Calculated properties

Crystal	Space group	System	Theory	Remark	DOS within ~0.2 eV of E$_F$ [states/eV per atom]
SnTiNb2S8	Cm	sheet, 2 layers	r²SCAN+D3(BJ)	-	0.382
Ti3Mo2Zn	P4/mmm	(101) surface, 12.0 Å film	HSE06	doubtful: the average over energy may be far from the value at the Fermi level itself, and can even change the other way	0.745